DFT results

Q: What does DFT (PBE) give for ordered Cs0.5Rb0.5CaYTe3 [#12] (SL with (m, n) = (2, 2))?
A: The hole effective mass (harmonic mean over directions) is 0.938 m₀.

Task: estimate the PET-MAD-S 1.6 (machine-learned potential) result for Cd3HgS2Te2 [P3m1].
Answer: formation energy per atom -0.54 eV atom⁻¹

Q: What does r²SCAN+D3(BJ) give for a 2D sheet of BiSbSe2Te (two monolayers in the same orientation, selenium above selenium)?
A: The valence band maximum below the vacuum level is 5.69 eV.

Q: What does AM05 give for the iron cobalt nickel boride Fe2CoNiB4 [#6] (SL with (m, n) = (1, 1)) (remark: doubtful: it includes the strain energy of another functional's geometry)?
A: The formation energy per atom is -0.43 eV atom⁻¹.